cubic SrTiO3 (space group Pm-3m), K on Sr's site
functional: DD-RSH-CAM
remark: the perfect host is probably unstable at 0 K; this charge state isn't settled
r_min(K–O), charge state q = +1: 2.74 Å
off-center displacement of K (charge state +1): 0.02 Å

corundum-type gallium(III) oxide, K on the Ga site (K_Ga)
functional: DD-RSH-CAM
r_min(K–O), charge state q = +1: 2.24 Å
off-center displacement of K (charge state +1): 0.47 Å
r_min(K–O), charge state q = 0: 2.24 Å
off-center displacement of K (charge state 0): 0.49 Å
r_min(K–O), charge state q = -1: 2.21 Å
off-center displacement of K (charge state -1): 0.47 Å

yttrium aluminum garnet (YAG), K in an interstitial position (K_i)
functional: DD-RSH-CAM
remark: this charge state isn't settled
r_min(K–O), charge state q = -1: 2.24 Å